Simulation summary

PtTeSe (space group P3m1); DFT (LDA); formation energy from the elements -0.41 eV per atom
ZnGeAs$_{2}$ (zinc germanium diarsenide) (space group P$\bar{4}$m2); SevenNet-l3i5 (machine-learned potential); formation energy from the elements -0.16 eV per atom; vs experiment: ZnGeAs2 (I-42d): formation enthalpy -73.2 kJ/mol, or -0.19 eV/atom